PtW (R$\bar{3}$m, No. 166) / PBEsol / volume 15.2 Å³ per atom